Relaxed structures from a DFT study of these cases:
- an O vacancy with added H near the interface of SiO2 on Si0.75Ge0.25(001) strained to Si
- an O vacancy near the interface of SiO2 on Si0.75Ge0.25(001) strained to Si

They can include metastable forms and reference structures, such as a clean host or a free molecule. Learned potentials proposed many of the starting structures, and made any amorphous part.

A periodic cell (Ge20H7O68Si113, net moment 1 μB), relaxed in r2SCAN:
208
Lattice="10.8886 0 0 0 10.8886 0 0.5327 0.1803 30.2467" pbc="T T T"
O 2.816 8.204 0.15
O 8.329 2.715 0.244
Si 4.401 4.122 0.633
Si 1.658 7.109 0.591
Si 3.936 9.327 0.625
Si 1.28 1.289 0.706
Si 9.141 9.108 0.741
Si 7.251 1.572 0.758
Si 9.442 3.787 0.833
Si 7.45 7.385 0.751
Si 2.813 5.423 1.842
Si 5.581 8.211 1.937
Si 2.827 0.049 1.962
Si 5.683 2.776 2.047
Si 8.319 5.532 1.958
Si 0.095 8.21 1.96
Si 8.293 10.856 2.089
Si 0.049 2.619 2.173
Si 4.215 1.411 3.317
Si 1.502 4.081 3.314
Si 4.205 6.784 3.253
Si 1.471 9.563 3.333
Si 7 4.159 3.389
Si 9.698 6.812 3.366
Si 6.852 9.559 3.401
Si 9.615 1.285 3.512
Si 2.871 8.183 4.644
Si 2.877 2.769 4.703
Ge 5.535 5.454 4.735
Si 8.297 8.194 4.702
Ge 5.508 0.03 4.78
Si 8.312 2.764 4.77
Ge 0.137 5.42 4.751
Ge 0.127 10.828 4.833
Ge 1.522 1.404 6.143
Si 4.192 4.087 6.148
Ge 1.532 6.846 6.115
Ge 6.945 6.847 6.137
Si 4.154 9.509 6.132
Ge 6.93 1.419 6.165
Si 9.662 4.067 6.171
Si 9.612 9.483 6.18
Si 11.015 2.733 7.548
Si 5.549 2.764 7.541
Si 8.303 5.436 7.515
Si 2.865 5.46 7.521
Si 5.545 8.203 7.518
Si 11.005 8.162 7.524
Si 2.846 10.882 7.525
Si 8.294 10.893 7.53
Si 4.19 1.386 8.867
Si 9.637 1.373 8.903
Si 1.516 4.083 8.876
Si 6.949 4.089 8.893
Si 4.195 6.841 8.892
Si 9.653 6.797 8.875
Si 1.478 9.524 8.882
Si 6.921 9.543 8.881
Si 8.296 8.172 10.211
Si 8.3 2.744 10.282
Si 2.883 2.755 10.253
Ge 5.556 5.446 10.267
Ge 11.007 5.408 10.261
Si 2.853 8.213 10.27
Ge 5.536 10.915 10.263
Ge 10.992 10.869 10.289
Si 9.596 9.481 11.644
Ge 1.53 1.397 11.658
Ge 6.897 1.416 11.707
Si 4.22 4.073 11.686
Si 9.659 4.059 11.686
Ge 1.512 6.804 11.663
Ge 6.949 6.844 11.665
Si 4.175 9.579 11.679
Si 8.302 5.426 13.029
Si 10.94 8.114 13.005
Si 5.558 8.245 13.007
Si 8.228 10.825 12.999
Si 11.038 2.722 13.052
Si 2.913 5.443 13.055
Si 2.87 10.943 13.101
Si 5.536 2.786 13.16
Si 9.625 1.273 14.27
Si 1.454 9.463 14.273
Si 1.568 4.071 14.401
Si 9.592 6.783 14.427
Si 4.285 6.864 14.375
Si 6.995 4.13 14.483
Si 6.885 9.528 14.453
Si 4.179 1.439 14.572
Si 10.932 10.726 15.601
Si 8.375 2.641 15.703
Ge 11.009 5.386 15.739
Si 2.848 8.197 15.66
Ge 5.801 5.729 15.833
Si 8.294 8.198 15.806
Ge 5.578 10.932 15.924
Si 3.021 3.01 15.957
O 1.084 0.89 16.314
Si 1.161 7.166 16.824
Si 10.069 3.615 16.987
Si 4.296 4.558 17.1
Si 3.962 9.615 17.115
Si 9.466 9.705 17.11
Si 7.336 1.136 17.175
Si 0.811 2.01 17.452
O 2.309 2.651 17.453
Ge 6.959 7.159 17.508
O 8.404 10.866 17.615
H 3.311 5.481 17.736
H 3.017 10.518 17.829
O 5.143 3.822 18.286
H 9.659 4.024 18.34
O 6.948 1.939 18.544
O 1.074 7.236 18.466
O 9.948 8.979 18.513
Si 5.35 8.547 18.616
O 11.208 1.213 18.773
Si 6.41 3.343 19.141
O 7.599 4.451 19.197
O 9.592 6.417 19.263
Si 10.61 7.687 19.251
Si 8.012 6.017 19.413
O 5.94 9.846 19.456
O 4.762 7.519 19.766
Si 10.929 1.242 20.362
O 5.877 3.104 20.632
O 9.339 1.187 20.726
O 11.05 8.137 20.738
O 0.683 2.612 20.896
O 4.653 0.799 21.012
O 7.712 6.343 20.988
Si 5.642 10.413 20.951
O 0.71 10.786 20.989
O 3.275 2.996 21.228
Si 4.554 7.676 21.373
Si 4.724 2.352 21.471
O 1.586 4.978 21.63
O 7.043 10.893 21.572
O 3.025 7.283 21.718
Si 10.943 9.463 21.662
Si 1.795 3.359 21.788
O 4.925 9.207 21.773
Si 8.594 0.273 21.851
O 9.363 9.739 21.909
O 5.497 6.683 22.221
Si 6.994 6.122 22.428
Si 2.318 6.089 22.551
O 6.976 4.563 22.885
O 5.201 2.534 23.012
O 0.797 9.201 23.065
O 8.718 1.012 23.275
O 1.547 2.826 23.29
O 3.463 5.266 23.348
O 7.684 6.982 23.615
O 1.327 6.706 23.659
Si 6.191 3.511 23.848
H 1.991 3.245 24.035
Si 0.656 8.068 24.207
O 10.005 7.753 24.482
Si 8.08 1.226 24.735
O 7.19 2.578 24.707
O 5.324 4.38 24.905
Si 3.905 5.139 24.886
Si 8.571 7.229 24.944
O 7.186 10.809 25.139
O 2.732 4.222 25.539
O 4.026 6.593 25.567
O 1.34 8.582 25.559
O 9.314 1.445 25.756
O 8.714 5.822 25.75
O 7.955 8.377 25.917
O 5.436 8.841 25.943
Si 6.879 9.569 26.149
H 2.801 10.593 26.052
O 0.75 2.702 26.389
Si 4.54 7.68 26.655
Si 2.136 9.443 26.672
Si 2.026 3.582 26.843
Si 10.149 2.248 26.876
O 9.349 3.622 27.22
Si 8.964 5.201 27.225
O 3.256 8.428 27.302
O 3.112 2.634 27.568
O 6.921 10.203 27.646
O 5.282 4.173 27.653
O 1.626 4.8 27.816
O 5.403 6.853 27.759
O 1.097 9.985 27.791
O 10.178 6.046 27.92
O 5.367 1.467 27.968
O 10.344 1.207 28.11
O 7.6 5.374 28.067
Si 4.562 2.839 28.248
Si 6.016 5.464 28.332
Si 6.15 0.253 28.716
Si 0.576 5.552 28.783
Si 11.015 10.785 28.806
O 9.907 9.758 29.407
O 1.377 6.758 29.502
O 5.1 10.214 29.532
H 7.699 7.338 29.562
O 7.221 0.954 29.696
O 4.41 3.135 29.836
O 10.914 4.477 29.847
O 5.757 5.384 29.937
H 2.331 2.408 29.955
O 0.943 0.355 30.12

A periodic cell (Ge20H7O68Si113, charge -1), relaxed in r2SCAN:
208
Lattice="10.8886 0 0 0 10.8886 0 0.5327 0.1803 30.2467" pbc="T T T"
O 8.319 2.718 0.241
O 2.808 8.207 0.15
Si 4.404 4.118 0.632
Si 1.654 7.106 0.596
Si 3.927 9.33 0.633
Si 1.281 1.294 0.708
Si 9.144 9.118 0.746
Si 7.243 1.573 0.762
Si 9.436 3.788 0.831
Si 7.449 7.394 0.758
Si 2.811 5.421 1.844
Si 5.576 8.217 1.943
Si 2.818 0.052 1.975
Si 8.316 5.536 1.963
Si 0.093 8.211 1.967
Si 5.677 2.778 2.056
Si 8.286 10.861 2.096
Si 10.924 2.614 2.176
Si 4.207 1.416 3.332
Si 1.493 4.081 3.317
Si 4.197 6.788 3.261
Si 1.461 9.566 3.347
Si 6.992 4.165 3.399
Si 9.691 6.818 3.377
Si 6.845 9.565 3.412
Si 9.602 1.292 3.525
Si 2.866 2.775 4.717
Ge 5.526 5.462 4.749
Si 2.862 8.186 4.658
Si 8.289 8.2 4.715
Ge 5.502 0.037 4.796
Si 8.301 2.771 4.787
Ge 0.132 5.424 4.762
Ge 0.116 10.835 4.846
Ge 1.523 6.852 6.135
Si 4.144 9.516 6.147
Ge 1.509 1.412 6.16
Ge 6.92 1.428 6.188
Si 4.178 4.098 6.165
Si 9.652 4.076 6.186
Ge 6.935 6.856 6.154
Si 9.6 9.493 6.198
Si 8.293 5.446 7.533
Si 2.853 5.468 7.55
Si 5.532 8.212 7.538
Si 10.993 8.172 7.544
Si 2.835 10.891 7.543
Si 11.003 2.743 7.568
Si 5.535 2.778 7.562
Si 8.284 10.902 7.556
Si 4.171 1.404 8.886
Si 9.626 1.388 8.931
Si 1.496 4.092 8.906
Si 6.937 4.104 8.917
Si 9.637 6.811 8.895
Si 4.188 6.852 8.921
Si 1.467 9.534 8.903
Si 6.902 9.555 8.906
Si 8.276 8.179 10.236
Si 2.866 2.765 10.287
Si 8.283 2.758 10.311
Ge 10.982 5.422 10.291
Ge 5.552 5.46 10.306
Si 2.842 8.226 10.297
Ge 5.517 10.938 10.284
Ge 10.99 10.886 10.315
Ge 1.527 1.401 11.707
Ge 6.87 1.441 11.738
Si 4.207 4.085 11.72
Si 9.63 4.078 11.726
Ge 1.502 6.809 11.686
Ge 6.948 6.852 11.718
Si 9.58 9.497 11.652
Si 4.159 9.607 11.705
Si 10.922 8.131 13.005
Si 5.54 8.272 13.024
Si 8.213 10.845 13.009
Si 11.032 2.752 13.075
Si 8.275 5.421 13.116
Si 2.903 5.456 13.089
Si 5.512 2.804 13.213
Si 2.877 10.96 13.171
Si 9.581 1.331 14.272
Si 1.433 9.462 14.289
Si 1.544 4.094 14.44
Si 4.222 6.946 14.391
Si 9.613 6.799 14.455
Si 6.861 9.566 14.467
Si 6.91 4.164 14.588
Si 4.164 1.493 14.669
Si 10.904 10.765 15.537
Si 2.713 8.141 15.726
Si 8.332 2.654 15.759
Ge 11.092 5.499 15.793
Si 8.26 8.19 15.771
Ge 5.636 5.782 15.913
Ge 5.585 10.957 15.991
Si 2.999 3.107 16.071
O 1.059 0.879 16.311
Si 10.083 3.669 16.923
Si 9.509 9.654 17.022
Si 1.995 6.367 17.112
Si 3.947 9.574 17.089
Si 7.407 1.081 17.269
Si 4.244 4.589 17.339
Si 0.754 2.015 17.424
O 2.257 2.623 17.512
Ge 6.976 7.14 17.493
O 8.466 10.771 17.643
O 5.579 3.574 17.759
H 3.062 10.481 17.878
H 9.711 4.019 18.305
O 10.204 8.843 18.27
O 1.262 6.995 18.493
Si 5.376 8.534 18.577
O 11.102 1.241 18.744
O 7.163 1.824 18.715
H 3.839 4.886 18.739
Si 6.525 3.291 19.012
Si 10.784 7.57 19.106
O 7.678 4.427 19.238
O 9.661 6.386 19.195
Si 8.083 6.001 19.369
O 5.984 9.824 19.43
O 4.775 7.52 19.741
Si 10.869 1.251 20.332
O 5.685 3.242 20.39
O 11.129 8.125 20.597
O 9.295 1.177 20.746
O 4.684 0.832 20.88
O 0.607 2.62 20.891
O 7.77 6.389 20.94
Si 5.639 10.421 20.896
O 0.677 10.791 20.927
O 3.194 2.946 21.207
Si 4.691 2.39 21.32
Si 4.562 7.694 21.336
Si 10.937 9.422 21.53
O 1.569 4.979 21.616
O 7.014 10.871 21.603
O 3.044 7.269 21.699
O 4.874 9.243 21.723
Si 8.584 0.192 21.822
Si 1.735 3.354 21.768
O 9.34 9.65 21.751
O 5.539 6.738 22.198
Si 7.036 6.16 22.365
Si 2.325 6.083 22.523
O 5.248 2.565 22.838
O 7.003 4.592 22.804
O 0.754 9.174 22.96
O 8.785 0.826 23.293
O 1.48 2.849 23.283
O 3.467 5.249 23.318
O 1.345 6.713 23.641
O 7.731 6.985 23.581
Si 6.219 3.506 23.723
H 1.954 3.258 24.014
Si 0.668 8.09 24.145
O 7.228 2.548 24.546
O 10.035 7.766 24.512
Si 8.093 1.189 24.694
O 5.342 4.316 24.826
Si 3.937 5.103 24.844
Si 8.588 7.239 24.925
O 7.155 10.825 25.167
O 2.761 4.209 25.53
O 4.085 6.551 25.536
O 1.391 8.674 25.451
O 9.3 1.462 25.738
O 8.719 5.833 25.742
O 7.948 8.383 25.892
O 5.426 8.835 25.948
H 2.864 10.617 26.129
Si 6.869 9.566 26.152
O 0.755 2.706 26.371
Si 4.538 7.652 26.635
Si 2.15 9.446 26.647
Si 2.033 3.583 26.829
Si 10.15 2.251 26.853
O 9.358 3.628 27.207
Si 8.967 5.207 27.214
O 3.228 8.374 27.26
O 3.109 2.635 27.571
O 5.287 4.166 27.636
O 6.913 10.181 27.659
O 1.62 4.802 27.797
O 5.396 6.844 27.758
O 1.076 9.95 27.755
O 10.178 6.05 27.918
O 5.367 1.459 27.957
O 10.35 1.2 28.078
O 7.601 5.373 28.054
Si 4.565 2.834 28.24
Si 6.018 5.456 28.324
Si 6.144 0.247 28.719
Si 0.575 5.547 28.778
Si 11.027 10.782 28.781
O 9.918 9.775 29.413
O 1.377 6.748 29.505
O 5.084 10.221 29.536
H 7.696 7.343 29.569
O 7.211 0.954 29.698
O 4.425 3.13 29.827
O 10.908 4.47 29.838
O 5.761 5.374 29.928
H 2.346 2.445 29.995
O 0.99 0.367 30.065

A periodic cell (Ge20H7O68Si113, net moment 1 μB), relaxed in r2SCAN:
208
Lattice="10.8886 0 0 0 10.8886 0 0.5327 0.1803 30.2467" pbc="T T T"
O 8.323 2.719 0.242
O 2.81 8.208 0.15
Si 4.4 4.121 0.631
Si 1.655 7.11 0.592
Si 3.93 9.331 0.628
Si 1.278 1.292 0.707
Si 9.14 9.114 0.742
Si 7.246 1.575 0.757
Si 9.438 3.789 0.83
Si 7.447 7.391 0.754
Si 2.811 5.425 1.841
Si 5.576 8.216 1.939
Si 2.821 0.052 1.968
Si 5.678 2.778 2.049
Si 8.316 5.535 1.959
Si 0.092 8.212 1.961
Si 8.288 10.861 2.091
Si 0.041 2.619 2.174
Si 4.209 1.416 3.323
Si 1.495 4.084 3.314
Si 4.199 6.788 3.255
Si 1.464 9.566 3.338
Si 6.994 4.163 3.391
Si 9.693 6.817 3.37
Si 6.846 9.565 3.405
Si 9.606 1.291 3.517
Si 2.864 8.186 4.65
Si 2.87 2.775 4.707
Ge 5.528 5.46 4.739
Si 8.291 8.199 4.706
Ge 5.503 0.036 4.787
Si 8.304 2.77 4.777
Ge 0.132 5.424 4.755
Ge 0.119 10.834 4.837
Ge 1.513 1.41 6.147
Ge 1.525 6.851 6.124
Ge 6.937 6.854 6.142
Si 4.146 9.515 6.137
Ge 6.922 1.426 6.175
Si 4.183 4.095 6.153
Si 9.654 4.075 6.176
Si 9.603 9.491 6.186
Si 5.539 2.775 7.549
Si 8.295 5.445 7.52
Si 2.857 5.465 7.533
Si 5.536 8.209 7.524
Si 10.996 8.17 7.531
Si 2.837 10.89 7.531
Si 8.287 10.899 7.541
Si 11.007 2.74 7.553
Si 4.176 1.399 8.873
Si 9.629 1.383 8.913
Si 1.504 4.087 8.888
Si 6.939 4.101 8.902
Si 4.19 6.85 8.903
Si 9.64 6.809 8.882
Si 1.468 9.534 8.889
Si 6.909 9.552 8.891
Si 8.282 8.179 10.223
Si 2.87 2.761 10.27
Si 8.287 2.754 10.29
Ge 10.992 5.417 10.267
Ge 5.551 5.457 10.286
Si 2.845 8.224 10.276
Ge 5.524 10.931 10.268
Ge 10.987 10.88 10.3
Si 9.582 9.495 11.647
Ge 1.524 1.397 11.686
Ge 6.882 1.431 11.718
Si 4.209 4.082 11.699
Si 9.643 4.07 11.695
Ge 1.504 6.809 11.662
Ge 6.946 6.852 11.693
Si 4.165 9.596 11.683
Si 10.93 8.123 12.993
Si 5.547 8.271 13.013
Si 8.216 10.84 13.008
Si 11.023 2.738 13.059
Si 8.291 5.42 13.065
Si 2.901 5.456 13.063
Si 2.876 10.947 13.136
Si 5.52 2.797 13.18
Si 9.591 1.312 14.279
Si 1.432 9.464 14.276
Si 1.54 4.094 14.406
Si 9.591 6.806 14.427
Si 4.243 6.917 14.371
Si 6.953 4.148 14.524
Si 6.862 9.562 14.467
Si 4.171 1.464 14.615
Si 10.919 10.759 15.56
Si 8.33 2.645 15.75
Si 2.788 8.192 15.693
Ge 11.005 5.425 15.753
Ge 5.732 5.779 15.839
Si 8.261 8.192 15.78
Si 2.988 3.052 15.984
Ge 5.577 10.961 15.982
O 1.08 0.88 16.32
Si 10.063 3.627 16.963
Si 1.711 6.601 17.007
Si 9.492 9.671 17.039
Si 3.959 9.6 17.123
Si 4.399 4.456 17.154
Si 7.383 1.097 17.265
Si 0.782 2.011 17.441
O 2.272 2.666 17.468
Ge 6.969 7.142 17.504
O 8.443 10.794 17.613
O 5.53 3.497 17.864
H 3.035 10.491 17.88
H 3.653 5.141 18.246
H 9.701 4.026 18.333
O 10.094 8.901 18.357
O 1.165 7.127 18.462
Si 5.372 8.535 18.606
O 7.177 1.815 18.73
O 11.161 1.231 18.765
Si 6.54 3.262 19.087
O 7.665 4.427 19.23
O 9.631 6.401 19.226
Si 10.693 7.633 19.173
Si 8.053 6.004 19.398
O 5.983 9.827 19.445
O 4.768 7.517 19.757
Si 10.895 1.252 20.355
O 5.723 3.221 20.465
O 9.314 1.179 20.739
O 11.098 8.14 20.653
O 4.682 0.828 20.907
O 0.627 2.629 20.895
Si 5.646 10.423 20.92
O 7.738 6.372 20.961
O 0.695 10.795 20.962
O 3.21 2.96 21.215
Si 4.693 2.379 21.377
Si 4.554 7.693 21.36
O 1.576 4.987 21.619
Si 10.943 9.445 21.595
O 7.026 10.886 21.598
O 3.032 7.28 21.708
O 4.888 9.239 21.739
Si 8.591 0.226 21.842
Si 1.748 3.364 21.784
O 9.35 9.684 21.815
O 5.52 6.725 22.213
Si 7.014 6.146 22.399
Si 2.321 6.09 22.54
O 6.984 4.577 22.828
O 5.233 2.548 22.896
O 0.776 9.185 23.008
O 8.768 0.903 23.291
O 1.493 2.85 23.291
O 3.465 5.257 23.328
O 7.711 6.981 23.599
O 1.335 6.711 23.652
Si 6.205 3.505 23.772
H 1.948 3.26 24.034
Si 0.661 8.082 24.179
O 10.018 7.764 24.496
O 7.21 2.557 24.607
Si 8.088 1.202 24.716
O 5.329 4.337 24.853
Si 3.92 5.116 24.863
Si 8.58 7.233 24.939
O 7.168 10.813 25.151
O 2.743 4.213 25.529
O 4.06 6.566 25.549
O 1.365 8.636 25.504
O 8.72 5.826 25.746
O 9.3 1.454 25.755
O 7.948 8.378 25.906
O 5.428 8.836 25.943
H 2.837 10.608 26.098
Si 6.871 9.566 26.152
O 0.749 2.704 26.377
Si 4.538 7.663 26.644
Si 2.144 9.446 26.664
Si 2.026 3.583 26.835
Si 10.148 2.25 26.868
O 9.354 3.626 27.218
Si 8.965 5.205 27.223
O 3.239 8.396 27.28
O 3.108 2.636 27.568
O 5.282 4.172 27.642
O 6.913 10.193 27.652
O 1.62 4.804 27.802
O 5.399 6.85 27.759
O 1.088 9.967 27.777
O 10.176 6.051 27.922
O 5.365 1.466 27.961
O 10.35 1.205 28.098
O 7.598 5.375 28.06
Si 4.561 2.839 28.242
Si 6.016 5.461 28.327
Si 6.145 0.252 28.716
Si 0.575 5.552 28.78
Si 11.021 10.784 28.796
O 9.91 9.767 29.41
O 1.378 6.754 29.502
O 5.09 10.221 29.534
H 7.695 7.342 29.565
O 7.214 0.956 29.695
O 4.414 3.134 29.83
O 10.913 4.475 29.843
O 5.758 5.379 29.932
H 2.336 2.426 29.973
O 0.962 0.358 30.099

A periodic cell (Ge20H7O68Si113, charge -1), relaxed in r2SCAN:
208
Lattice="10.8886 0 0 0 10.8886 0 0.5327 0.1803 30.2467" pbc="T T T"
O 2.825 8.196 0.146
O 8.337 2.707 0.243
Si 4.418 4.115 0.633
Si 1.667 7.1 0.593
Si 3.946 9.318 0.626
Si 1.293 1.285 0.711
Si 9.156 9.106 0.744
Si 7.259 1.563 0.761
Si 9.451 3.778 0.834
Si 7.466 7.379 0.758
Si 2.824 5.412 1.842
Si 5.591 8.202 1.94
Si 2.835 0.037 1.969
Si 8.332 5.523 1.967
Si 0.107 8.201 1.965
Si 5.693 2.768 2.052
Si 8.3 10.848 2.094
Si 0.054 2.607 2.178
Si 4.224 1.402 3.325
Si 1.512 4.069 3.317
Si 4.214 6.773 3.258
Si 1.48 9.551 3.346
Si 7.01 4.149 3.399
Si 9.711 6.804 3.377
Si 6.861 9.549 3.408
Si 9.621 1.276 3.52
Si 2.884 2.758 4.712
Ge 5.542 5.444 4.747
Si 2.88 8.167 4.656
Si 8.306 8.185 4.713
Si 8.319 2.752 4.783
Ge 0.151 5.408 4.762
Ge 0.132 10.818 4.844
Ge 5.517 10.908 4.791
Ge 1.547 6.828 6.136
Ge 6.953 6.838 6.149
Si 4.163 9.496 6.143
Ge 1.528 1.393 6.155
Ge 6.938 1.406 6.182
Si 4.199 4.075 6.161
Si 9.672 4.055 6.182
Si 9.617 9.474 6.197
Si 8.312 5.425 7.524
Si 11.011 8.145 7.537
Si 5.552 8.191 7.535
Si 2.851 10.867 7.535
Si 0.134 2.723 7.564
Si 5.554 2.752 7.556
Si 2.879 5.44 7.552
Si 8.298 10.882 7.557
Si 4.19 1.373 8.877
Si 9.646 1.367 8.926
Si 1.521 4.061 8.907
Si 6.956 4.081 8.904
Si 4.215 6.828 8.921
Si 9.658 6.782 8.89
Si 1.484 9.506 8.892
Si 6.92 9.53 8.909
Si 8.301 8.152 10.232
Si 2.884 2.719 10.283
Si 8.306 2.747 10.301
Ge 5.584 5.433 10.303
Ge 11.012 5.399 10.286
Si 2.856 8.198 10.287
Ge 11 10.849 10.302
Ge 5.522 10.904 10.286
Ge 1.54 1.339 11.7
Ge 6.894 1.417 11.708
Si 4.221 4.058 11.695
Si 9.664 4.059 11.721
Ge 1.518 6.793 11.69
Ge 6.985 6.827 11.719
Si 9.606 9.461 11.658
Si 4.157 9.569 11.71
Si 10.957 8.114 13.037
Si 5.546 8.225 13.011
Si 8.224 10.815 12.983
Si 11.046 2.698 13.05
Si 2.919 5.423 13.07
Si 8.356 5.438 13.126
Si 5.534 2.776 13.169
Si 2.842 10.876 13.195
Si 9.618 1.258 14.253
Si 1.553 4.045 14.396
Si 4.248 6.887 14.387
Si 1.448 9.358 14.421
Si 6.872 9.53 14.426
Si 6.981 4.131 14.502
Si 9.684 6.808 14.538
Si 4.163 1.443 14.586
Si 10.899 10.732 15.626
Si 8.373 2.636 15.674
Ge 11.147 5.402 15.834
Ge 5.76 5.728 15.834
Si 2.729 7.949 15.833
Si 8.288 8.255 15.807
Ge 5.538 10.895 15.898
Si 3.048 3.065 15.969
O 1.077 0.897 16.292
Si 10.067 3.613 16.946
Si 7.226 1.204 17.113
Si 4.055 4.837 17.109
Si 3.906 9.544 17.05
Si 9.37 9.819 17.146
Si 0.82 2.025 17.427
O 2.332 2.633 17.443
Si 1.868 6.198 17.454
Ge 6.939 7.197 17.464
O 8.306 10.975 17.672
H 2.998 10.48 17.774
O 6.637 2.13 18.331
H 9.617 3.978 18.304
O 1.091 7.445 18.31
O 4.879 4.186 18.412
H 1.593 5.17 18.537
O 9.882 9.041 18.501
Si 5.328 8.574 18.572
O 0.335 1.232 18.761
Si 6.204 3.521 19.049
O 7.489 4.528 19.111
O 9.611 6.446 19.147
Si 10.634 7.731 19.129
Si 8.023 6.064 19.334
O 5.927 9.86 19.435
O 4.753 7.535 19.733
Si 10.912 1.247 20.336
O 5.802 3.156 20.565
O 9.318 1.175 20.69
O 11.042 8.141 20.654
O 0.633 2.615 20.917
O 7.778 6.351 20.941
Si 5.63 10.42 20.926
O 4.648 0.809 20.998
O 0.691 10.792 20.969
O 3.23 2.969 21.251
Si 4.569 7.678 21.337
Si 4.705 2.368 21.435
O 1.575 4.977 21.644
Si 10.928 9.444 21.594
O 7.029 10.895 21.564
O 3.048 7.267 21.706
Si 8.587 0.255 21.816
Si 1.756 3.355 21.795
O 4.921 9.21 21.756
O 9.348 9.717 21.865
O 5.538 6.69 22.169
Si 7.039 6.131 22.367
Si 2.335 6.083 22.541
O 7.009 4.573 22.841
O 5.223 2.551 22.967
O 0.783 9.177 23.001
O 8.737 0.976 23.252
O 1.5 2.844 23.308
O 3.482 5.257 23.335
O 7.721 6.979 23.577
O 1.362 6.71 23.665
Si 6.22 3.521 23.798
H 1.981 3.251 24.035
Si 0.674 8.078 24.172
O 10.033 7.749 24.494
Si 8.097 1.223 24.702
O 7.216 2.58 24.656
O 5.36 4.38 24.875
Si 3.937 5.131 24.867
Si 8.587 7.229 24.917
O 7.193 10.82 25.138
O 2.77 4.218 25.542
O 4.057 6.586 25.55
O 1.371 8.639 25.502
O 9.33 1.451 25.728
O 8.72 5.825 25.737
O 7.957 8.378 25.885
O 5.441 8.847 25.944
Si 6.89 9.572 26.137
H 2.84 10.615 26.091
O 0.768 2.704 26.381
Si 4.55 7.674 26.643
Si 2.151 9.451 26.657
Si 2.045 3.581 26.838
Si 10.162 2.247 26.853
O 9.361 3.621 27.201
Si 8.973 5.2 27.209
O 3.254 8.411 27.281
O 3.122 2.629 27.573
O 5.294 4.166 27.643
O 6.935 10.195 27.64
O 1.636 4.798 27.81
O 5.409 6.848 27.754
O 1.095 9.969 27.773
O 10.188 6.04 27.911
O 5.378 1.457 27.963
O 10.351 1.2 28.085
O 7.609 5.37 28.053
Si 4.577 2.831 28.244
Si 6.026 5.458 28.323
Si 6.163 0.243 28.713
Si 0.583 5.544 28.779
Si 11.027 10.784 28.791
O 9.923 9.764 29.41
O 1.382 6.748 29.504
O 5.111 10.204 29.528
H 7.718 7.327 29.568
O 7.229 0.947 29.695
O 4.434 3.126 29.832
O 10.916 4.468 29.84
O 5.77 5.376 29.928
H 2.359 2.422 29.985
O 0.972 0.366 30.088
